First-principles data

We ran transition-state theory on r2SCAN+rVV10 on the reaction O-H* + WF6 → O-WF5* + HF at a full inhibitor layer of acetic acid (bound by AcOH + OH* → C2H3O2* + H2O; 3.4 per nm²), less one molecule per cell, on amorphous SiO2 with 4.1×10¹⁴ OH/cm² (surface cell area 1.45 nm², p = 10 Pa) (remark: not checked against measurements; one patch of a glass that a learned potential made; the slab has a lower form; with estimated vibrations) and found that its activation energy of the reaction from the adsorbed state, from the local Arrhenius slope at 400 °C is 0.70 eV, its log10 of the attempt frequency for reaction from the adsorbed state in s⁻¹ at 400 °C is 11.9, its log10 of the first-order rate constant for reaction of the adsorbed species, in s⁻¹, at 400 °C is 6.6, its log10 of the back-reaction rate constant in s⁻¹ at 400 °C is 7.2 and its log10 of the probability of reaction per gas-surface collision at 400 °C is -6.9.

When the reaction [CH3O3S]* + Ru(tmm)(CO)3 → [CH3O3S]Ru(tmm)(CO)2* + CO (Ru(tmm)(CO)3 = tricarbonyl(trimethylenemethane)ruthenium) at a full inhibitor layer of methanesulfonic acid (bound by MeSO3H + NH2* → CH3SO3* + NH3; 3.4 per nm²), less one molecule per cell, on NH2/NH-terminated amorphous Si3N4 (4.3 NH2/nm², 4.3 NH/nm²) (surface cell area 1.16 nm², p = 10 Pa) is calculated with transition-state theory on ωB97M-V//r2SCAN+rVV10 (remark: not checked against measurements; an unconfirmed saddle; its edge-sharing tetrahedra may be unusually reactive; one patch of a glass that a learned potential made; the slab has a lower form; with estimated vibrations), the activation energy of the reaction from the adsorbed state, from the local Arrhenius slope at 250 °C is 1.77 eV, the log10 of the first-order rate constant for reaction of the adsorbed species, in s⁻¹, at 250 °C is -3.6, the log10 of the back-reaction rate constant in s⁻¹ at 250 °C is 6.6 and the log10 of the probability of reaction per gas-surface collision at 250 °C is -15.4.